NiSi/Si(110), with Mg segregation was studied in r²SCAN with HSE06 band edges (remark: this method failed its lab check), where its Schottky barrier height for electrons equals 0.49 eV and its Schottky barrier height for holes equals 0.63 eV.